First-principles data

We ran r2SCAN meta-GGA on Ac2ZnO4 (Cmce) and found that its calculated density is 9.24 g/cm^3, its ΔE vs. competing phases is 20 meV/atom and its cohesion energy is 5.86 eV per atom. When Sc2CuAl intermetallic (Fm-3m) is calculated with r2SCAN meta-GGA, the calculated density is 4.06 g/cm^3, the ΔE vs. competing phases is 43 meV/atom, the cohesion energy is 4.24 eV per atom and the D(EF) is 0.62 per eV per atom. We ran r²SCAN+rVV10 on SrP2 (strontium phosphide) (P2_1/m) and found that its calculated density is 3.23 g/cm^3, its ΔE vs. competing phases is 109 meV/atom, its cohesion energy is 3.87 eV per atom and its D(EF) is 0.30 per eV per atom. We ran r2SCAN meta-GGA on SrSnS2 (strontium tin sulfide) (R-3m) and found that its calculated density is 4.24 g/cm^3, its ΔE vs. competing phases is 102 meV/atom and its cohesion energy is 4.12 eV per atom. We ran GGA-PBEsol on Mg2P (magnesium phosphide) (Fm-3m) and found that its calculated density is 2.19 g/cm^3 and its D(EF) is 0.68 per eV per atom. We ran r2SCAN meta-GGA on LiPbTb3Te3 (lithium lead terbium telluride) (Pm-3m) and found that its calculated density is 7.49 g/cm^3, its ΔE vs. competing phases is -15 meV/atom and its D(EF) is 0.04 per eV per atom. We ran r2SCAN meta-GGA on Cr4AlB4 (chromium aluminum boride) (Immm) and found that its calculated density is 5.83 g/cm^3, its ΔE vs. competing phases is -10 meV/atom, its cohesion energy is 5.12 eV per atom and its D(EF) is 0.33 per eV per atom. We ran GGA-PBEsol on ZrNi2P2 (zirconium nickel phosphide) (I4/mmm) and found that its calculated density is 7.07 g/cm^3 and its D(EF) is 0.37 per eV per atom. When PrRuBN (P4/nmm) is calculated with r2SCAN meta-GGA, the calculated density is 8.08 g/cm^3, the ΔE vs. competing phases is 4 meV/atom and the D(EF) is 0.45 per eV per atom. When bismuth oxyfluoride (Pnma) is calculated with r2SCAN meta-GGA, the calculated density is 9.27 g/cm^3, the ΔE vs. competing phases is 15 meV/atom and the cohesion energy is 3.93 eV per atom. As measured, BiOF (E0_1 type, P4/nmm) has a density of 9.1 g/cm³. When K4ZrTe3Se (Pnma) is calculated with r2SCAN meta-GGA, the calculated density is 3.23 g/cm^3, the ΔE vs. competing phases is 11 meV/atom and the cohesion energy is 3.37 eV per atom. We ran r2SCAN meta-GGA on sodium tantalate (R3c) and found that its calculated density is 7.07 g/cm^3, its ΔE vs. competing phases is -53 meV/atom and its cohesion energy is 6.41 eV per atom. Experiment gives NaTaO3 (perovskite type, Pnma) a density of 7.119 g/cm³ (X-ray cell volume). When LuTi2O5Br (Cm) is calculated with r2SCAN meta-GGA, the calculated density is 5.85 g/cm^3 and the ΔE vs. competing phases is 40 meV/atom. When orthorhombic magnesium silicon nitride (Pna2_1) is calculated with r2SCAN meta-GGA, the calculated density is 3.15 g/cm^3, the ΔE vs. competing phases is -215 meV/atom and the cohesion energy is 5.36 eV per atom. As measured, it has a density of 3.12 g/cm³ (X-ray density, X-ray powder diffraction). When SrAg2O2 (strontium silver oxide) (I4_1/amd) is calculated with r2SCAN meta-GGA, the calculated density is 6.68 g/cm^3 and the cohesion energy is 3.92 eV per atom. When Fe8N (iron nitride) (I4/mmm) is calculated with GGA-PBE, the calculated density is 7.61 g/cm^3, the ΔE vs. competing phases is 4 meV/atom, the cohesion energy is 4.98 eV per atom and the D(EF) is 0.66 per eV per atom. In experiments on it, the density is 7.41 g/cm³ (α''). When ThPtSn intermetallic (P6_3mc) is calculated with r2SCAN meta-GGA, the calculated density is 12.33 g/cm^3, the cohesion energy is 6.04 eV per atom and the D(EF) is 0.099 per eV per atom. When AsPTe2I2 (P3m1) is calculated with optB86b-vdW, the calculated density is 5.57 g/cm^3 and the ΔE vs. competing phases is 52 meV/atom. When Ca3Dy3(BO3)5 (P6_3mc) is calculated with GGA-PBEsol, the calculated density is 5.39 g/cm^3. When KGe2SbTe4 (R-3m) is calculated with r²SCAN+rVV10, the calculated density is 5.53 g/cm^3, the ΔE vs. competing phases is 29 meV/atom and the cohesion energy is 3.05 eV per atom. When Ga4Al6Sn intermetallic (Immm) is calculated with DFT-LDA, the calculated density is 4.86 g/cm^3 and the D(EF) is 0.41 per eV per atom. We ran r2SCAN meta-GGA on HfV2 (I41/amd) (no spin) and found that its calculated density is 9.59 g/cm^3, its cohesion energy is 5.17 eV per atom and its D(EF) is 2.236 per eV per atom. Measurements on HfV2 (Laves C15, Fd-3m) find a density of 9.3 g/cm³. When HfAl2 (Fd-3m) is calculated with r2SCAN meta-GGA, the calculated density is 7.52 g/cm^3, the ΔE vs. competing phases is -47 meV/atom, the cohesion energy is 5.02 eV per atom and the D(EF) is 0.23 per eV per atom. In experiments on HfAl2 (P63/mmc), the density is 7.532 g/cm³ (X-ray). We ran optB86b-vdW on K2ZnI2F2 (I4/mmm) and found that its calculated density is 4.23 g/cm^3 and its ΔE vs. competing phases is 73 meV/atom.